Simulation summary

Within r²SCAN, argon at the (10-11)[1-210] symmetric tilt grain boundary in hcp ruthenium (most open Ru substitutional site, solute coverage 1/0.66 nm⁻²) (remark: this method missed its lab check) is found to have a segregation energy relative to a substitutional site in bulk Ru (negative = favorable segregation) of -0.63 eV. Within r²SCAN, palladium segregated at the Ru(0001)∥O-terminated α-quartz SiO2(0001) coincidence interface (substituting on the most compressed Ru site, one solute atom per 0.82 nm², matched at 13:4 surface cells, rotated by 13.9°, SiO2 strained by -0.9% and -0.9%) (remark: not checked against measurements; an idealized interface, with no sites tried inside the SiO2) is found to have a segregation energy relative to a substitutional site in bulk Ru (negative = favorable segregation) of -0.15 eV.